First-principles data

Compound & Symmetry & Case & Method & Remark & Result \\
\hline
Heusler Co$_2$FeGe & - & - & GGA-PBEsol & doubtful & spin polarisation in the vicinity of the Fermi level -66.44 % \\
Al$_2$CNb$_3$ & P4$_1$32 & Sc on the Nb site, 1 out of 12 & GGA-PBEsol & - & computed gap between the highest occupied and lowest unoccupied levels 0.000 eV \\
Al$_2$CO & I$\bar{4}$2d & neutral interstitial He, 32-atom cell, chemical potentials of the pure elements & SevenNet-0 (machine-learned potential) & - & ΔE$_f$ 0.20 eV \\
Cu$_3$In$_4$Mn & I4/mmm & - & BEEF-vdW & - & cell volume per atom 18.2 Å³ per atom \\